Calculated properties

DFT-r2SCAN predicts that a-SiO$_2$/a-InGaZnO$_4$ interface with a nearby oxygen vacancy (within a-SiO$_2$, 5.6 Å beyond interface 2, first shell of 2 Si) (remark: one site in one model; one charge is only metastable; the same calculation in HSE06 missed its lab check) has an E$_t$ − E$_v$ (+1/0), a-InGaZnO$_4$ of -0.08 eV.